First-principles data

We ran hybrid DFT (HSE06) on the (11-20) surface of GaAl3BAs5 (R3m) (3.9 Å film) and found that its surface energy γ is 0.50 J/m².

When the trigonal F6Mn2Sr (10-11) surface (P-31m, No. 162) (3.5 Å film) is calculated with DFT (PBEsol), the surface energy γ is 0.41 J/m².

We ran r2SCAN+rVV10 on the (010) surface of Ni3Cu7 (C2/m) (5.3 Å film) (remark: doubtful: it includes the strain energy of another functional's geometry) and found that its surface energy γ is 2.36 J/m².

When the orthorhombic Pt2SiY (100) surface (Pnma, No. 62) (10.9 Å film) is calculated with DFT (PBEsol), the surface energy γ is 2.02 J/m².

When the tetragonal Au3Hf2 (100) surface (P4/nmm, No. 129) (8.8 Å film) is calculated with MACE-MPA-0 (machine-learned potential), the surface energy γ is 1.58 J/m².

When the orthorhombic AsSZr (100) surface (Immm, No. 71) (8.9 Å film) is calculated with MS0 (remark: doubtful: it includes the strain energy of another functional's geometry), the surface energy γ is 1.17 J/m².

We ran WC on the orthorhombic BPt2Rh (100) surface (Pmmn, No. 59) (8.3 Å film) (remark: doubtful: it includes the strain energy of another functional's geometry) and found that its surface energy γ is 2.09 J/m².

We ran hybrid DFT (HSE06) on the monoclinic Mo4V (001) surface (C2/m, No. 12) (5.3 Å film) (remark: doubtful: it includes the strain energy of another functional's geometry) and found that its surface energy γ is 3.43 J/m².

When the trigonal Ag2NaSe2Tl (11-20) surface (P-3m1, No. 164) (11.1 Å film) is calculated with SCAN (remark: doubtful: it includes the strain energy of another functional's geometry), the surface energy γ is 0.37 J/m².

We ran HISS on the (001) surface of monoclinic FeNb2O6 (iron(II) niobate) (C2/m, No. 12) (6.0 Å film) (remark: doubtful: it includes the strain energy of another functional's geometry) and found that its surface energy γ is 1.11 J/m².

When the tetragonal Pd4Te (001) surface (P-42_1c, No. 114) (14.4 Å film) is calculated with r2SCAN+SOC (remark: doubtful: it includes the strain energy of another functional's geometry), the surface energy γ is 1.14 J/m².

When the trigonal InLa2Pd6 (10-11) surface (P-3m1, No. 164) (7.7 Å film) is calculated with DFT (PBEsol), the surface energy γ is 1.15 J/m².